formula  space group  theory  volume [A^3/atom]
WMo2VS8  Pmm2  rev-vdW-DF2  18